Task: estimate the r²SCAN result for Pd4AuBi (space group C2/m).
Answer: formation energy -0.2 eV per atom

Task: estimate the r²SCAN result for ZrS (zirconium monosulfide) (space group P4/nmm).
Answer: formation energy -1.7 eV per atom